Calculated properties

| formula | symmetry | theory | magnetic moment [μB per atom] |
|---|---|---|---|
| Li<sub>2</sub>CaZrS<sub>4</sub> | C2 | DFT (r2SCAN) | 0.00 |
| B1 lanthanum phosphide | - | DFT (r2SCAN) | 0.00 |
| lithium superoxide | C2/m | optB86b-vdW | 0.00 |
| KNaB<sub>2</sub>O<sub>4</sub> | P1 | DFT (r2SCAN) | 0.00 |
| BeBC<sub>3</sub>N<sub>3</sub> | R3m | DFT (r2SCAN) | 0.00 |
| BaZn2(PO4)2 | P21/c | DFT (r2SCAN) | 0.00 |
| NaSbSe<sub>2</sub> | Fd-3m | DFT (r2SCAN) | 0.00 |
| AgGaGeTe<sub>4</sub> | I-4 | r²SCAN+rVV10 | 0.00 |
| KB<sub>2</sub>P<sub>2</sub> | Pmc2<sub>1</sub> | DFT (r2SCAN) | 0.00 |
| NbOSBr | C2/m | r²SCAN+rVV10 | 0.00 |
| Ge<sub>5</sub>Si | Imm2 | hybrid DFT (HSE06) | 0.00 |
| KLi<sub>2</sub>ThP<sub>2</sub> | P-3m1 | r²SCAN+rVV10 | 0.00 |
| Sc<sub>3</sub>Ga<sub>5</sub>O<sub>12</sub> | P2<sub>1</sub> | DFT (r2SCAN) | 0.00 |
| Y<sub>2</sub>Pd<sub>2</sub>Pb | P4/mbm | DFT (PBE) | 0.00 |
| sodium yttrium oxide | R-3m | DFT (PBEsol) | 0.00 |
| Ra<sub>4</sub>BiS<sub>5</sub> | I4/m | DFT (r2SCAN) | 0.00 |
| YbNiH<sub>2</sub> | P4/mmm | DFT (r2SCAN) | 0.00 |
| Ga<sub>3</sub>Sb<sub>2</sub>HTe | Cmc2<sub>1</sub> | r²SCAN+D4 | 0.00 |
| palmierite-type strontium orthovanadate | - | DFT (r2SCAN) | 0.00 |
| rubidium hydride | Cmcm | hybrid DFT (HSE06) | 0.00 |
| Zr<sub>2</sub>TiN<sub>3</sub> | Immm | DFT (r2SCAN) | 0.00 |
| NbP<sub>3</sub>O<sub>10</sub> | P1 | DFT (r2SCAN) | 0.00 |
| ThCoBi | F-43m | DFT (r2SCAN) | 0.00 |
| NaPd2In | I4/mmm | DFT (r2SCAN) | 0.00 |